First-principles data

| formula | system | theory | remark | result |
|---|---|---|---|---|
| bare W(110) surface | reaction Mo(CO)6 → Mo(CO)5* + CO* at a full inhibitor layer of CF3COOH (bound by CF3COOH → C2OF3* + O* + ½ H2; 3.4 per nm²), 1.48 nm² supercell, gas pressure 10 Pa | transition-state theory on r2SCAN+rVV10 | not checked against measurements; a higher saddle may lie on the way; the inhibitors move aside, over an unknown barrier; the product can fall back, so it assumes a further step that takes 1 s; with estimated vibrations | log10 of the net rate per site in s⁻¹ at 150 °C, ignoring competing reactions -5.1; log10 of the net rate per site in s⁻¹ at 250 °C, ignoring competing reactions -7.1; log10 of the net rate per site in s⁻¹ at 350 °C, ignoring competing reactions -8.4 |
| amorphous Al2O3 surface bearing 7.2 OH groups per nm² | reaction OH* + EtSH → SEt* + H2O (EtSH = ethanethiol), 1.11 nm² supercell, gas pressure 10 Pa | transition-state theory on HSE06-D3(BJ)//r2SCAN+rVV10 | r2SCAN+rVV10 missed its lab check on sticking probabilities; an unconfirmed saddle; one patch of a glass that a learned potential made; other bonds change too; the slab has a lower form; with estimated vibrations | log10 of the net rate per site in s⁻¹ at 150 °C, ignoring competing reactions -6.6; log10 of the net rate per site in s⁻¹ at 250 °C, ignoring competing reactions -4.7; log10 of the net rate per site in s⁻¹ at 350 °C, ignoring competing reactions -3.5; log10 of the net rate per site in s⁻¹ at 450 °C, ignoring competing reactions -2.6 |
| amorphous SiO2 surface bearing 4.1 OH groups per nm² | reaction [C2H3O2]* + AlMe2(OiPr) → Me* + [C2H3O2]AlMe(OiPr) (AlMe2(OiPr) = isopropoxodimethylaluminium) at a full inhibitor layer of acetic acid (bound by AcOH + OH* → C2H3O2* + H2O; 3.4 per nm²), less one molecule per cell,, 1.45 nm² supercell, gas pressure 10 Pa | transition-state theory on optB88-vdW//r2SCAN+rVV10 | not checked against measurements; a higher saddle may lie on the way; an unconfirmed saddle; one patch of a glass that a learned potential made; the slab has a lower form; with estimated vibrations | log10 of the net rate per site in s⁻¹ at 150 °C, ignoring competing reactions -5.5; log10 of the net rate per site in s⁻¹ at 250 °C, ignoring competing reactions -4.1; log10 of the net rate per site in s⁻¹ at 350 °C, ignoring competing reactions -3.9 |
| (0001)-oriented β-Si3N4 surface functionalized with chlorine at 6.0 atoms/nm² and NH at 6.0 groups/nm² | reaction Cl* + BuSH → SBu* + HCl (BuSH = butanethiol), 1.50 nm² supercell, gas pressure 10 Pa | transition-state theory on r2SCAN+rVV10 | this method missed its lab check on sticking probabilities | log10 of the net rate per site in s⁻¹ at 150 °C, ignoring competing reactions -20.7; log10 of the net rate per site in s⁻¹ at 250 °C, ignoring competing reactions -17.0; log10 of the net rate per site in s⁻¹ at 350 °C, ignoring competing reactions -14.5; log10 of the net rate per site in s⁻¹ at 450 °C, ignoring competing reactions -12.7 |
| amorphous HfO2 surface bearing 6.7 OH groups per nm² | reaction [CH3O3S]* + Hf(NMe2)4 → NMe2* + [CH3O3S]Hf(NMe2)3* (Hf(NMe2)4 = tetrakis(dimethylamido)hafnium) at a full inhibitor layer of methanesulfonic acid (bound by MeSO3H + OH* → CH3SO3* + H2O; 4.2 per nm²), 1.19 nm² supercell, gas pressure 10 Pa | transition-state theory on ωB97M-V//r2SCAN+rVV10 | not checked against measurements; from a constrained structure, not a true saddle; in the adsorbed product the ligand only bridges to the surface; one patch of a glass that a learned potential made; the constraint may raise the top; the product can fall back, so it assumes a further step that takes 1 s; with estimated vibrations | log10 of the net rate per site in s⁻¹ at 150 °C, ignoring competing reactions -28.3; log10 of the net rate per site in s⁻¹ at 250 °C, ignoring competing reactions -26.9; log10 of the net rate per site in s⁻¹ at 350 °C, ignoring competing reactions -25.9 |
| bare Ru(0001) surface | reaction Ru(tmm)(CO)3 → C7H5O3Ru* + H* (by C-H scission; Ru(tmm)(CO)3 = tricarbonyl(trimethylenemethane)ruthenium) at a full inhibitor layer of methanethiol (bound by MeSH → CH3S* + ½ H2; 6.3 per nm²), less one molecule per cell,, 1.57 nm² supercell, gas pressure 10 Pa | transition-state theory on optB88-vdW//r2SCAN+rVV10 | not checked against measurements; an unconfirmed saddle; assumes that the H is carried off; other bonds change too; the inhibitors move aside, over an unknown barrier; with estimated vibrations | log10 of the net rate per site in s⁻¹ at 150 °C, ignoring competing reactions -5.3; log10 of the net rate per site in s⁻¹ at 250 °C, ignoring competing reactions -4.5; log10 of the net rate per site in s⁻¹ at 350 °C, ignoring competing reactions -4.0 |
| bare Cu(111) surface | reaction [CH3O3S]* + Ru(EtCp)2 → EtCp* + [CH3O3S]Ru(EtCp) (Ru(EtCp)2 = bis(ethylcyclopentadienyl)ruthenium) at a full inhibitor layer of methanesulfonic acid (bound by MeSO3H → CH3SO3* + ½ H2; 5.4 per nm²), 1.48 nm² supercell, gas pressure 10 Pa | transition-state theory on r2SCAN+rVV10 | not checked against measurements; a higher saddle may lie on the way; a surface atom is drawn up, over an unknown barrier; an inhibitor lifts off the surface, over an unknown barrier; from a constrained structure, not a true saddle; the reference layer relaxed to a lower form; the true top may be higher; with estimated vibrations | log10 of the net rate per site in s⁻¹ at 150 °C, ignoring competing reactions -41.5; log10 of the net rate per site in s⁻¹ at 250 °C, ignoring competing reactions -33.7; log10 of the net rate per site in s⁻¹ at 350 °C, ignoring competing reactions -28.3 |